Ca4Zn2SbAsBi2 in Cm was studied in PBEsol (remark: without LO-TO splitting), where its highest-frequency Γ mode without LO–TO splitting equals 247 cm⁻¹.
Within rVV10, GaSbSe4 in P-42c (on the lattice of GaPSe4) (remark: without LO-TO splitting) is found to have a highest-frequency Γ mode without LO–TO splitting of 282 cm⁻¹.
HfCuZn4 in P6/mmm was studied in OFR2, where its density of states within about 0.2 eV of the Fermi energy equals 0.392 states/eV per atom.
Within r2SCAN, MgPt2Ni in Cmmm (+4.5% [010]/[100] shear strain) is found to have a net magnetization of 0.3 Bohr magnetons per atom.
3R-molybdenum(IV) selenide in R3m (uniaxially strained by +1% along [1-100]) was studied in LDA, where its atomic volume equals 20 Å³ per atom.
zinc silicon diarsenide in R3m (1.5 GPa) was studied in r2SCAN (remark: without LO-TO splitting), where its highest-frequency Γ mode without LO–TO splitting equals 449 cm⁻¹.
Within LDA, LuWN3 in R3c (remark: doubtful) is found to have a directionally averaged hole effective mass (harmonic mean) of 0.921 mₑ.
Within PBEsol+SOC, MoAu3 in Pmmn is found to have a density of states within about 0.2 eV of the Fermi energy of 1.017 states/eV per atom, a maximum local spin moment of 0.630 Bohr magnetons and a largest magnitude of the atomic orbital moment μ_L of 0.004 Bohr magnetons.